According to HSE03, TiV5 (100) [Cmmm] (10.8 Å thin film) has a DOS within ~0.2 eV of EF of 1.228 states/eV per atom.
At the r²SCAN level, Ca3Sn [P6_3/m] shows a DOS within ~0.2 eV of EF of 0.308 states/eV per atom.
According to HSE, AuInSb (11-20) [P3m1] (12.2 Å thin film) has a DOS within ~0.2 eV of EF of 0.384 states/eV per atom.
At the HSE03 level, SrRuIrGa2 [I-4m2] shows a DOS within ~0.2 eV of EF of 0.533 states/eV per atom.
According to HSE, the (11-20) surface of MgSc2O [R3m] (8.0 Å film) has a DOS within ~0.2 eV of EF of 0.619 states/eV per atom.
At the r²SCAN level, Mg3Sc4Hf (110) [P4/mmm] (9.1 Å thin film) shows a DOS within ~0.2 eV of EF of 1.170 states/eV per atom.
At the rVV10 level, ThBrCl [P2_1/m] (remark: doubtful) shows a DOS within ~0.2 eV of EF of 0.491 states/eV per atom.
At the r²SCAN level, PdAu3In [Cmcm] shows a DOS within ~0.2 eV of EF of 0.297 states/eV per atom.
According to GGA-PBEsol, TaPd2 (001) [I4/mmm] (8.4 Å thin film) has a DOS within ~0.2 eV of EF of 0.918 states/eV per atom.
According to SG4, a (010) film of IrRh2In3 (about 13 Å thick ({110} on the underlying cubic axes), with Tl for the outermost In) has a DOS within ~0.2 eV of EF of 0.527 states/eV per atom.
According to LDA, ordered W0.5Mo0.5 (111) [Fd-3m] (10.9 Å thin film) has a DOS within ~0.2 eV of EF of 0.483 states/eV per atom.
At the r²SCAN level, the (100) surface of Ta4Mn [I4/m] (10.8 Å film) shows a DOS within ~0.2 eV of EF of 0.817 states/eV per atom.
According to HLE17, VIrAl2 (110) [Fm-3m] (8.5 Å thin film) has a DOS within ~0.2 eV of EF of 0.536 states/eV per atom, a spin polarization around the Fermi energy of -3.25 % and a max. atomic spin moment ms of 2.967 μB.
According to HSE03, Mg3IrAu2 (110) [P4/mmm] (4.4 Å thin film) has a DOS within ~0.2 eV of EF of 0.485 states/eV per atom.
According to LDA, AgZn2Ga [P4/mmm] has a DOS within ~0.2 eV of EF of 0.278 states/eV per atom.
At the r²SCAN+SOC level, the (001) surface of YScIr [Pnma] (12.8 Å film) shows a DOS within ~0.2 eV of EF of 0.854 states/eV per atom.
At the HSE level, ordered Ta0.5Nb1.5CN (11-20) [P-6m2] (6.0 Å thin film) shows a DOS within ~0.2 eV of EF of 0.370 states/eV per atom.
At the BEEF-vdW level, the (001) surface of PtPd8 [I4/mmm] (5.8 Å film) (remark: doubtful) shows a DOS within ~0.2 eV of EF of 2.357 states/eV per atom.
At the r²SCAN level, Zr5S2 (001) [C2/c] (15.9 Å thin film) shows a DOS within ~0.2 eV of EF of 0.738 states/eV per atom.
At the MGGAC level, Ru2Si (100) [C2/m] (14.6 Å thin film) shows a DOS within ~0.2 eV of EF of 0.696 states/eV per atom.
At the BEEF-vdW level, Zr4GeC2As (11-20) [P-6m2] (8.4 Å thin film) shows a DOS within ~0.2 eV of EF of 0.401 states/eV per atom.
At the LDA level, Pd4P [I4_1/a] shows a DOS within ~0.2 eV of EF of 0.430 states/eV per atom.
At the HISS level, a (100) slab of LaIr2Al2 (film thickness ~8 Å, plane indexed on the ordered lattice) shows a DOS within ~0.2 eV of EF of 0.451 states/eV per atom.
At the GGA-PBEsol level, ZrTiN (010) [C2/m] (4.7 Å thin film) shows a DOS within ~0.2 eV of EF of 0.736 states/eV per atom.